{"compound": "copper (Cu)", "system": "point defect V_Cu", "method": "RPBE", "remark": "the same calculation in PBEsol missed its lab check", "relaxation volume [Å³]": -3.9, "slope of the formation energy with tensile biaxial strain in the (111) plane [meV/%]": 40, "slope of the formation energy with tensile strain under uniaxial stress along [100] [meV/%]": 6}
{"compound": "neutral He atom interacting with a neutral O atom in vacuum", "system": "lowest state identified, atoms colliding head-on, vs. initial relative kinetic energy", "method": "scalar-relativistic MP2", "remark": "not checked against measurements", "distance of closest approach (at 1000 eV) [Å]": 0.1225, "distance of closest approach (at 3000 eV) [Å]": 0.0556}
{"compound": "amorphous indium gallium zinc oxide with an atomic ratio of In:Ga:Zn = 2:1:2", "system": "O atom (bonded to 1 In and 3 Zn; 3.29 Å from the defect) at interstitial H (charge +1; as a hydroxyl; nearest metals In at 2.5 Å, In at 2.7 Å, In at 2.8 Å, Zn at 2.8 Å and In at 2.9 Å)", "method": "HSE06 on r²SCAN geometries", "remark": "such values missed their lab check; a learned potential made the glass; includes a lasting rearrangement of the glass", "quadrupole coupling C_Q of ¹⁷O [MHz]": -3.52}
{"compound": "neutral Br atom interacting with a neutral Sr atom in vacuum", "system": "zero of energy at infinitely separated atoms, lowest electronic state obtained", "method": "scalar-relativistic MP2", "remark": "not checked against measurements", "interaction energy (0.8 Å apart) [eV]": 412.3, "interaction energy (0.9 Å apart) [eV]": 270.4, "interaction energy (1 Å apart) [eV]": 182.0, "interaction energy (1.1 Å apart) [eV]": 123.7, "interaction energy (1.2 Å apart) [eV]": 85.10, "interaction energy (1.3 Å apart) [eV]": 59.41}
{"compound": "reaction PtOCl(g) + e⁻ → PtCl⁻(g) + O(g)", "method": "PBE0-D3(BJ)//ωB97X-D3(BJ)", "remark": "not checked against measurements; a ground state's spin is unsure", "thermochemical threshold energy at 0 K [eV]": 1.79}
{"compound": "NiCl2(10-14)", "system": "reaction Ni(C2H5)2* → Ni vacancy + Ni(C2H5)2(g) at a top Ni atom (originally bonded to 5 Cl), 1.44 nm² cell", "method": "HSE06-D3(BJ)//r²SCAN+rVV10", "remark": "not checked against measurements; includes a rearrangement of the surface", "desorption energy of the etch product [eV]": 1.87}
{"compound": "removal of one neutral chlorine atom from YCl3⁺ in vacuum to leave YCl2⁺", "method": "ωB97M-V//ωB97X-D3(BJ)", "remark": "not checked against measurements", "dissociation energy at 0 K [eV]": 1.30}
{"compound": "primitive tetragonal LuRh4B4", "system": "DFT-r2SCAN optimised crystal structure", "method": "r²SCAN + SOC + Boltzmann transport with a constant mean free path", "remark": "the same calculation in r2SCAN missed its lab check", "ordinary weak-field Hall coefficient at 295 K (negative if electron-like) (field along a) [×10⁻¹⁰ m³/C]": -0.348, "ordinary weak-field Hall coefficient at 295 K (negative if electron-like) (field along c) [×10⁻¹⁰ m³/C]": -2.52, "ordinary weak-field Hall coefficient at 295 K (negative if electron-like) (averaged over directions) [×10⁻¹⁰ m³/C]": -1.07}